C-type yttrium(III) oxide, pair made of yttrium-site germanium and oxygen-site nitrogen, charge -1, spin 1/2, on the Y site with 6 O at a mean 2.28 Å, about C1 symmetry, nucleus: Y with 5 O at 2.24 to 2.35 Å and 1 N at 2.30 Å, 3.64 Å from the atom with the most spin by hybrid DFT (HSE06) (remark: this charge is never the stable one; the isotropic part lacks core polarization) => A_iso(⁸⁹Y) -15.0 MHz, ⁸⁹Y dipolar hyperfine coupling constant T (A∥ = A_iso + 2T) -1.06 MHz
α-aluminium oxide in R-3c, pair made of oxygen-site chlorine and aluminum-site germanium, charge +1, spin 1/2, about C1 symmetry, nucleus: O with 3 Al at 1.85 to 2.01 Å and 1 Ge at 2.18 Å, 2.18 Å from the atom with the most spin by PBEsol on HSE06 geometries (remark: this charge is never the stable one; the sign means little, as η is near 1) => electric quadrupole interaction constant eQV_zz/h of O-17 -1.76 MHz
wurtzite aluminium nitride in P63mc, titanium at an interstitial site, charge +2, 2 unpaired electrons, no free-carrier scattering, 1e20 defects/cm³ by HSE06 (partly with r²SCAN force constants) + T-matrix and Boltzmann transport (remark: the same calculation in r2SCAN missed its lab check on dopants that give free carriers; the defect's scattering is probably a little low; leaves out scattering by the defect's spin or reorientation) => average phonon-defect scattering rate at 2 THz 0.86 ns⁻¹, average phonon-defect scattering rate at 3 THz 7.0 ns⁻¹, average phonon-defect scattering rate at 4 THz 82 ns⁻¹, average phonon-defect scattering rate at 6 THz 84 ns⁻¹, average phonon-defect scattering rate at 8 THz 170 ns⁻¹, average phonon-defect scattering rate at 12 THz 220 ns⁻¹
Al(111) (clean surface), ordered monolayer of the thiol C11H22S (R-SH → RS* + ½ H2, R = undec-10-enyl), 3.63 molecules per nm², 1 per cell by BEEF-vdW on rev-vdW-DF2 geometries (remark: not checked against measurements) => work function of the bare surface 4.28 eV
4H-SiC in P63mc, Cl on C's site next to P on Si's site, 4H polytype, charge +1, spin 1/2, on the hexagonal site of C and the hexagonal site of Si, about Cs symmetry, nucleus: Si with 4 C at 1.88 to 1.90 Å, 2.65 Å from the atom with the most spin, mean of 2 alike by hybrid DFT (HSE06) (remark: the isotropic part lacks core polarization) => isotropic ²⁹Si hyperfine parameter A_iso -25.4 MHz, silicon-29 dipolar hyperfine coupling constant (A∥ − A_iso)/2 -1.19 MHz
the reaction SiCl2N(C(CH3)(NCH3))(CH3)* → SiClN(C(CH3)(NCH3))(CH3)* + Cl* on Co/Si-terminated CoSi2(110) by rev-vdW-DF2 (remark: this method missed its lab check) => Ea from the adsorbed reactant 0.33 eV
layered hexagonal (held flat) ZnO with Be on 25% of the cation sites, clamped to the wurtzite phase's (0001) plane at +1% biaxial strain, one quasi-random Zn36Be12O48 cell by DFT (r2SCAN) (remark: not checked against measurements) => unit-cell edge length a 3.128 Å, c 4.950 Å
MgO in Fm-3m, Hf on Mg's site, charge 0, spin 1, about C2h symmetry, nucleus: O with 5 Mg at 2.02 to 2.18 Å and 1 Hf at 2.22 Å, 2.22 Å from the atom with the most spin, mean of 2 alike by r²SCAN on HSE06 geometries => electric quadrupole interaction constant eQV_zz/h of O-17 0.40 MHz, atomic spin population (Voronoi partitioning) 0.087 electrons
ClF3 adsorbed on the clean Cu2O(111) surface, coverage 0.81 per nm², reacted: split into Cl (on Cu) and 3 × F (on Cu), 3 Cl-F bonds opened by rev-vdW-DF2//r²SCAN+rVV10 (remark: not checked against measurements; its spin isn't that in which it was relaxed; the gap nearly closes, so it's sensitive to the cell and method; distant slab atoms move, so it may depend on the cell's size; the surface is metastable, as it has a lower form) => reaction energy for chemisorption from the gas, with reaction at the surface (negative = exothermic) -7.07 eV
bare (10-10) surface of GaN, ordered monolayer of the alcohol C4H10O (R-OH → RO* + H*, R = butyl, H* on a surface anion), 3.04 molecules per nm², 1 per cell by optB88-vdW on rev-vdW-DF2 geometries (remark: this kind of calculation missed its lab check; such changes were mostly too negative) => work function shift relative to the uncoated surface, from the vacuum potential step in the absence of band bending -0.34 eV
hydroxylated m-ZrO2(-111) at a bridging OH coverage of 4.5 nm⁻², surface Zr atom (bonded to 6 O, and to F of the adsorbate; 1.6 Å below the adsorbate-free surface's top heavy atom) beside intact adsorbed XeF2, coverage 0.75 per nm² by PBEsol ΔSCF on r²SCAN+rVV10 geometries (remark: its lab check passed, but had no case like this; its calibration, in a metal, may not carry over; at best metastable, as a reacted form is lower; less sure for a transition metal in a compound) => Zr 3d5/2 core-level binding energy (CLBE, from the surface's pre-adsorption vacuum level, aligned to one measured peak) 185.65 eV
indium gallium oxide (amorphous, 3 In per 1 Ga), In atom (bonded to 6 O at 2.09 to 2.36 Å), defect-free, quenched sample 6 by r²SCAN with semicore states (remark: such values missed their lab check, which had only other elements; a learned potential made the glass) => ¹¹⁵In NMR quadrupolar coupling parameter C_Q 177 MHz